[DFT-HSE06] Ga3AlIn2As4P2 (Cm): theoretical band gap = 0.96 eV
[HISS] intermetallic Zr2PdPt3Al2 (P3m1): volume = 16.9 Å³/atom
[MACE-MPA-0 (machine-learned potential)] calcium zinc oxide (Ca2ZnO3) (P-3m1): shear modulus (Hill average) = 39.81 GPa, Young's modulus (Hill average) = 107.8 GPa, elastic constant C11 = 190.2 GPa, elastic constant C12 = 102.9 GPa, elastic constant C13 = 71.06 GPa, elastic constant C33 = 242.2 GPa
[DFT-r2SCAN] CdCN2 (R-3m), +3% biaxial strain in the (11-20) plane, other dimensions held: theoretical smallest direct gap = 2.532 eV
[PBEsol+D3(BJ)+U] ZnAgAsO4 (I-4): theoretical band gap = 1.03 eV
[PET-OMAD-S (machine-learned potential)] In2La6NO (Fm-3m): shear modulus (Hill average) = 27.42 GPa, Young's modulus (Hill average) = 72.07 GPa, elastic constant C11 = 116.4 GPa, elastic constant C12 = 38.78 GPa, elastic constant C44 = 21.67 GPa, Poisson's ratio (Hill average) = 0.314
[DFT-r2SCAN] zirconium aluminum carbide (Zr3AlC) (Pm-3m): volume = 18.4 Å³/atom
[DFT-r2SCAN] ordered Ge0.375Si0.625 (P-4m2): volume = 21.0 Å³/atom
[SCAN+rVV10] cadmium aluminum oxide (Cd2Al2O5) (R3m) (remark: doubtful: it includes the strain energy of another functional's geometry): formation energy = -2.24 eV/atom
[DFT-HSE06] Pd2YLaMg2Si4 (C222): theoretical band gap = 0.00 eV
[HISS] SbScO3 (R3m): volume = 14.6 Å³/atom
[vdW-DF-cx] ordered Rb0.5K1.5NaAs (P3m1), -2% uniaxial strain along [11-20]: energy relative to the unstrained cell = 1.225 meV/atom, uniaxial stress, positive in tension = -0.606 GPa
[MACE-MPA-0 (machine-learned potential)] intermetallic HfMnAu4 (P4/mmm): lowest optical phonon at the zone centre (negative if imaginary) = 59.95 cm⁻¹
[DFT-HSE06] intermetallic ZnZrIrNi (F-43m), on the lattice of MgZrIrNi: theoretical band gap = 0.00 eV
[MACE-MPA-0 (machine-learned potential)] barium yttrium tantalum oxide (Ba2YTaO6) (C2/m): lowest optical phonon at the zone centre (negative if imaginary) = 22.37 cm⁻¹
[DFT-PBEsol] ordered Cd0.2Zn0.8Se0.2Te0.8 (R3m), +2.4% biaxial strain in the (10-10) plane: volume = 28.7 Å³/atom